## Ge(001)-(2×1) with all other surface sites capped by Cl, reaction SiH2Cl2(g) → SiH2Cl* + Cl* (dissociative adsorption) at the two atoms of one dimer (bare Ge and bare Ge), lateral cell area of 2.56 nm²
transition-state theory on HSE06-D3(BJ)//r2SCAN+rVV10 with a ωB97M-V cluster correction results
remark: r2SCAN+rVV10 missed its lab check on barriers
log10 of the reaction rate per free site in s⁻¹ from the gas at 1 Torr and 300 °C: 0.7
log10 of the reaction rate per free site in s⁻¹ from the gas at 1 Torr and 400 °C: 0.7
log10 of the reaction rate per free site in s⁻¹ from the gas at 1 Torr and 500 °C: 0.8
log10 of the rate constant in s⁻¹ from the adsorbed state at 300 °C: 5.1
log10 of the rate constant in s⁻¹ from the adsorbed state at 400 °C: 6.1
log10 of the rate constant in s⁻¹ from the adsorbed state at 500 °C: 6.9

## otherwise H-saturated Si(110), reaction SiH3CH3(g) → SiH2CH3* + H* (dissociative adsorption) at two bonded surface atoms (bare Si and bare Si), lateral cell area of 1.25 nm²
transition-state theory on HSE06-D3(BJ)//r2SCAN+rVV10 with a ωB97M-V cluster correction results
remark: r2SCAN+rVV10 missed its lab check on barriers
log10 of the reaction rate per free site in s⁻¹ from the gas at 1 Torr and 400 °C: 1.4
log10 of the reaction rate per free site in s⁻¹ from the gas at 1 Torr and 600 °C: 1.4
log10 of the reaction rate per free site in s⁻¹ from the gas at 1 Torr and 800 °C: 1.5
log10 of the reaction rate per free site in s⁻¹ from the gas at 1 Torr and 1000 °C: 1.6
log10 of the rate constant in s⁻¹ from the adsorbed state at 400 °C: 8.7
log10 of the rate constant in s⁻¹ from the adsorbed state at 600 °C: 9.5

## (101) face of α-cristobalite (SiO2) bearing 4.9 single silanols (≡Si–OH) per square nanometre, reaction O-H* + Si2Cl6 → O-SiCl3* + SiHCl3 (first ligand exchange; SiCl3 = trichlorosilyl), lateral cell size 1.63 nm²
transition-state theory on r2SCAN+rVV10 results
remark: this method missed its lab check on barriers; a higher saddle may lie on the way
log10 of the reaction rate per free site (s⁻¹) from the gas phase at 1 Torr and 100 °C: -13.1
log10 of the reaction rate per free site (s⁻¹) from the gas phase at 1 Torr and 200 °C: -10.5
log10 of the reaction rate per free site (s⁻¹) from the gas phase at 1 Torr and 300 °C: -8.7
log10 of the reaction rate per free site (s⁻¹) from the gas phase at 1 Torr and 400 °C: -7.4
log10 of the rate constant (s⁻¹) for reaction from the adsorbed state at 100 °C: -8.1
log10 of the rate constant (s⁻¹) for reaction from the adsorbed state at 200 °C: -3.9

## otherwise H-covered Si(001)-2×1, reaction SiHCl3(g) → SiCl3* + H* (dissociative adsorption; SiCl3 goes to the Si atom and H to the Ge atom) at the two atoms of one dimer (bare Si and bare Ge), 2.36 nm² cell
transition-state theory on rev-vdW-DF2//r2SCAN+rVV10 results
remark: r2SCAN+rVV10 missed its lab check on barriers
log10 of the reaction rate per free site in s⁻¹ from the gas at 1 Torr and 400 °C: -1.4
log10 of the reaction rate per free site in s⁻¹ from the gas at 1 Torr and 600 °C: -0.8
log10 of the reaction rate per free site in s⁻¹ from the gas at 1 Torr and 800 °C: -0.3
log10 of the reaction rate per free site in s⁻¹ from the gas at 1 Torr and 1000 °C: 0.0
log10 of the rate constant in s⁻¹ from the adsorbed state at 400 °C: 7.0
log10 of the rate constant in s⁻¹ from the adsorbed state at 600 °C: 8.1

## β-Si3N4(0001) with 6.0 F and 6.0 NH per nm², etch step (*N)2SiF2 + HF(g) → (*N)SiF3 + *NH (HF breaking the Si-N back bond; once the site has reacted with 1 HF; the site also has a dative bond to *NH2), 1.50 nm² cell
transition-state theory on rev-vdW-DF2//r2SCAN+rVV10 results
remark: r2SCAN+rVV10 missed its lab check on barriers
log10 of the reaction rate per free site in s⁻¹ from the gas phase at 1 Torr and 25 °C: -7.2
log10 of the reaction rate per free site in s⁻¹ from the gas phase at 1 Torr and 250 °C: -3.1
log10 of the reaction rate per free site in s⁻¹ from the gas phase at 1 Torr and 600 °C: -0.9

## H-passivated Si(001)-2×1, except at the reaction site, with a single subsurface Ga atom just below that site, reaction Ge2H6(g) → GeH3* + GeH3* (dissociative adsorption) at the two atoms of one dimer (bare Si and bare Si), lateral cell area of 2.36 nm²
transition-state theory on HSE06-D3(BJ)//r2SCAN+rVV10 results
remark: r2SCAN+rVV10 missed its lab check on barriers
log10 of the reaction rate per free site in s⁻¹ from the gas at 1 Torr and 400 °C: 2.2
log10 of the reaction rate per free site in s⁻¹ from the gas at 1 Torr and 600 °C: 2.2
log10 of the reaction rate per free site in s⁻¹ from the gas at 1 Torr and 800 °C: 2.3
log10 of the reaction rate per free site in s⁻¹ from the gas at 1 Torr and 1000 °C: 2.3
log10 of the rate constant in s⁻¹ from the adsorbed state at 400 °C: 9.0
log10 of the rate constant in s⁻¹ from the adsorbed state at 600 °C: 9.8

## bare iridium (111) facet, etch step HCl(g) → Cl (on 1 Ir) + H (on 1 Ir) (HCl breaking its H-Cl bond), A = 1.02 nm² per surface cell
transition-state theory on rev-vdW-DF2//r2SCAN+rVV10 results
remark: not checked against measurements
log10 of the reaction rate per free site (s⁻¹) from the gas at 1 Torr and 600 °C: 4.5

## H-passivated Si(001)-2×1, except at the reaction site, with a single subsurface P atom just below that site, reaction Ge2H6(g) → GeH3* + GeH3* (dissociative adsorption) at the two atoms of one dimer (bare Si and bare Si), lateral cell area of 2.36 nm²
transition-state theory on RPBE//r2SCAN+rVV10 results
remark: r2SCAN+rVV10 missed its lab check on barriers; a lower path may exist
log10 of the reaction rate per free site in s⁻¹ from the gas at 1 Torr and 400 °C: -5.1
log10 of the reaction rate per free site in s⁻¹ from the gas at 1 Torr and 600 °C: -3.3
log10 of the reaction rate per free site in s⁻¹ from the gas at 1 Torr and 800 °C: -2.2
log10 of the reaction rate per free site in s⁻¹ from the gas at 1 Torr and 1000 °C: -1.4

## H-passivated InP(001) with a 2×2 reconstruction, reaction AsH3(g) + H* → AsH2* + H2(g) (exchange with a surface group; the molecule's H atom bonds to the surface group's H atom, and the rest of the molecule stays on the surface) at a surface P atom, one H per dimer, 1.39 nm² cell
transition-state theory on HSE06-D3(BJ)//r2SCAN+rVV10 results
remark: not checked against measurements
log10 of the reaction rate per free site in s⁻¹ from the gas at 1 Torr and 400 °C: -6.1
log10 of the reaction rate per free site in s⁻¹ from the gas at 1 Torr and 550 °C: -4.5
log10 of the reaction rate per free site in s⁻¹ from the gas at 1 Torr and 700 °C: -3.4
log10 of the rate constant in s⁻¹ from the adsorbed state at 400 °C: -0.1
log10 of the rate constant in s⁻¹ from the adsorbed state at 550 °C: 2.0
log10 of the rate constant in s⁻¹ from the adsorbed state at 700 °C: 3.4

## fluorinated ZnO(10-10) in the wurtzite structure, 11.9×10¹⁴ F/cm², ligand transfer F* + GaCl3 → Cl* + GaFCl2, which hands Cl to a top Zn atom (originally bonded to 4 F and 1 O), A = 1.34 nm² per surface cell
transition-state theory on rev-vdW-DF2//r2SCAN+rVV10 results
remark: r2SCAN+rVV10 missed its lab check on barriers; a higher saddle may lie on the way; a lower path may exist; a surface atom is also pulled from its site; the barrier may be largely the molecule's release from another site; the products lie above the transition state; the surface is metastable, as it has a lower form
log10 of the reaction rate per free site (s⁻¹) from the gas at 1 Torr and 150 °C: 3.0
log10 of the reaction rate per free site (s⁻¹) from the gas at 1 Torr and 250 °C: 2.6
log10 of the reaction rate per free site (s⁻¹) from the gas at 1 Torr and 350 °C: 2.4
log10 of the rate constant (s⁻¹) from the adsorbed state at 150 °C: 6.9
log10 of the rate constant (s⁻¹) from the adsorbed state at 250 °C: 8.1
log10 of the rate constant (s⁻¹) from the adsorbed state at 350 °C: 9.0

## pristine GaN(10-10), etch step CF4(g) → CF3 (on 1 Ga and 1 N) + F (on 1 Ga) (CF4 breaking its C-F bond), 0.99 nm² slab model
transition-state theory on HSE06-D3(BJ)//r2SCAN+rVV10 results
remark: not checked against measurements
log10 of the reaction rate per free site in s⁻¹ from the gas phase at 1 Torr and 25 °C: -28.9
log10 of the reaction rate per free site in s⁻¹ from the gas phase at 1 Torr and 250 °C: -15.4
log10 of the reaction rate per free site in s⁻¹ from the gas phase at 1 Torr and 600 °C: -8.0
log10 of the rate constant in s⁻¹ for reaction from the adsorbed state at 25 °C: -22.1
log10 of the rate constant in s⁻¹ for reaction from the adsorbed state at 250 °C: -7.4

## bare tetragonal SrTiO3(001), TiO2-ended, etch step CF3I(g) → CF3 (on 1 O and 1 Ti) + I (on 1 Ti) (CF3I breaking its C-I bond), 1.21 nm² cell
transition-state theory on r2SCAN+rVV10 results
remark: not checked against measurements
log10 of the reaction rate per free site (s⁻¹) from the gas at 1 Torr and 25 °C: -23.3
log10 of the reaction rate per free site (s⁻¹) from the gas at 1 Torr and 250 °C: -12.9
log10 of the reaction rate per free site (s⁻¹) from the gas at 1 Torr and 600 °C: -7.2
log10 of the rate constant (s⁻¹) from the adsorbed state at 25 °C: -20.7
log10 of the rate constant (s⁻¹) from the adsorbed state at 250 °C: -6.5
log10 of the rate constant (s⁻¹) from the adsorbed state at 600 °C: 1.1

## bare anatase TiO2(101), etch step Cl2(g) → Cl (on 1 O) + Cl (on 1 Ti) (Cl2 breaking its Cl-Cl bond), 1.16 nm² cell
transition-state theory on RPBE//r2SCAN+rVV10 results
remark: not checked against measurements
log10 of the reaction rate per free site (s⁻¹) from the gas at 1 Torr and 25 °C: -19.2
log10 of the reaction rate per free site (s⁻¹) from the gas at 1 Torr and 250 °C: -10.0
log10 of the reaction rate per free site (s⁻¹) from the gas at 1 Torr and 600 °C: -4.9

## clean AlN(0001)-(2×2) with Al adatoms, reaction GeH4(g) → GeH3* + H* (dissociative adsorption; GeH3 goes to the Al rest atom and H to the Al adatom) at an adatom and the nearest rest atom (bare Al and bare Al), lateral cell area of 1.00 nm²
transition-state theory on ωB97M-V//r2SCAN+rVV10 results
remark: r2SCAN+rVV10 missed its lab check on barriers; one fragment hasn't reached its own site
log10 of the reaction rate per free site in s⁻¹ from the gas at 1 Torr and 1100 °C: 4.0
log10 of the reaction rate per free site in s⁻¹ from the gas at 1 Torr and 1350 °C: 3.9
log10 of the reaction rate per free site in s⁻¹ from the gas at 1 Torr and 1600 °C: 3.9
log10 of the rate constant in s⁻¹ from the adsorbed state at 1100 °C: 11.1
log10 of the rate constant in s⁻¹ from the adsorbed state at 1350 °C: 11.3
log10 of the rate constant in s⁻¹ from the adsorbed state at 1600 °C: 11.4

## pristine MgO(100), etch step *Mg + *OH + HBr(g) → *Mg-Br + H2O(g) (HBr turning OH into H2O; once the site has reacted with 1 HBr), 1.41 nm² slab model
transition-state theory on r2SCAN+rVV10 results
remark: not checked against measurements; a barrierless path may exist; the products lie above the transition state
log10 of the reaction rate per free site in s⁻¹ from the gas phase at 1 Torr and 250 °C: 0.0
log10 of the reaction rate per free site in s⁻¹ from the gas phase at 1 Torr and 600 °C: 1.3
log10 of the rate constant in s⁻¹ for reaction from the adsorbed state at 25 °C: -3.5
log10 of the rate constant in s⁻¹ for reaction from the adsorbed state at 250 °C: 3.6
log10 of the rate constant in s⁻¹ for reaction from the adsorbed state at 600 °C: 7.4

## pristine GaAs(110), etch step HF(g) → F (on 1 Ga) + H (on 1 As) (HF splitting its H-F bond, starting over Ga and As), 1.35 nm² slab model
transition-state theory on rev-vdW-DF2//r2SCAN+rVV10 results
remark: not checked against measurements
log10 of the reaction rate per free site in s⁻¹ from the gas phase at 1 Torr and 600 °C: 4.5
log10 of the rate constant in s⁻¹ for reaction from the adsorbed state at 25 °C: 9.7
log10 of the rate constant in s⁻¹ for reaction from the adsorbed state at 250 °C: 10.8
log10 of the rate constant in s⁻¹ for reaction from the adsorbed state at 600 °C: 11.4